DFT results

Formula; Symmetry; Case; Method; Remark; Result; measured
BeSiO3; Ibam; -; G0W0 with the Bethe-Salpeter equation (from r2SCAN); estimated for the indirect exciton, with the direct one at 8.53 eV; theoretical optical band gap (G0W0-BSE) 8.34 eV; -
orthorhombic BaCu2Pd4O8; Cmmm, No. 65; -; DFT-r2SCAN; -; "calculated density 6.86 g/cm^3; energy relative to competing phases 75 meV/atom; E_coh 4.20 eV/atom; DOS at the Fermi level 0.46 per eV per atom"; -
Na2LiScSb2; P-4m2; -; DFT-r2SCAN; -; formation energy per atom -0.79 eV/atom; -
Ni2MnCl6; C2/m; -; r2SCAN+U+rVV10; -; formation energy per atom -1.23 eV/atom; -
monoclinic LiAlV4O6; C2/m, No. 12; -; r2SCAN+U; -; calculated density 4.82 g/cm^3; -
La3Al; I-4; -; DFT-r2SCAN; -; "calculated density 5.54 g/cm^3; energy relative to competing phases 77 meV/atom; E_coh 4.03 eV/atom; DOS at the Fermi level 1.24 per eV per atom"; La3Al (hexagonal, P63/mmc): density 5.971 g/cm³ (X-ray density)
rhombohedral Y2Co15Zn2; R-3m, No. 166; -; DFT-r2SCAN; -; magnetic moment per atom 1.32 μB per atom; -
triclinic H2SeO3; P-1, No. 2; -; r2SCAN+D4; -; volume 11.6 A^3/atom; -
orthorhombic NaBaSb; Pnma, No. 62; -; DFT-r2SCAN; -; volume 35.2 A^3/atom; -
orthorhombic Na3AlH4I2; Cmcm, No. 63; -; DFT-PBE; -; volume 28.0 A^3/atom; -
monoclinic Al2O2BrCl; Pm, No. 6; -; r2SCAN+rVV10; -; magnetic moment per atom 0.00 μB per atom; -
FeCmO3; Pnma; -; r2SCAN+U; -; formation energy per atom -2.72 eV/atom; -
orthorhombic Cs2NaInBi2; Ibam, No. 72; -; DFT-PBE; -; magnetic moment per atom 0.00 μB per atom; -
triclinic Mn3S16; P1, No. 1; -; DFT-PBE; -; "calculated density 2.14 g/cm^3; energy relative to competing phases 36 meV/atom; E_coh 3.43 eV/atom"; -
tetragonal LaHfN2; P4/nmm, No. 129; -; DFT-r2SCAN; -; "calculated density 8.76 g/cm^3; E_coh 6.63 eV/atom; DOS at the Fermi level 0.24 per eV per atom"; -
monoclinic CrVO4; Cc, No. 9; start: HSE06; G0W0 from HSE06; -; "bandgap from single-shot GW on top of HSE06 2.00 eV; smallest direct QP gap between same-spin bands from one-shot GW on HSE06 2.19 eV; spin splitting of the conduction band edge (HSE06+G0W0) 0.09 eV; splitting between majority- and minority-spin valence band edges in HSE06-based G0W0 1.17 eV"; CrVO4 (phase II): band gap 2.6 eV